Calculated properties

At the r2SCAN ΔSCF on r2SCAN+rVV10 geometries level, a surface Ru atom (bonded to H, 6 Al and 4 Ru; level with the adsorbate-free surface's top heavy atom; one of 2 alike) beside reacted HF (split into F (on Al and Ru) and H (on Ru)) on clean RuAl(110) (areal coverage of 1.00 per square nanometer) (remark: its lab check passed, but had no case like this; other products may be lower) shows a ruthenium 3d5/2 core-electron binding energy shift (ΔCEBE) from the same level in the substrate of -0.04 eV, an initial-state contribution to the Ru 3d5/2 core-level shift relative to the substrate peak of 0.05 eV and a final-state contribution to the Ru 3d5/2 core-level shift relative to the substrate peak of -0.09 eV.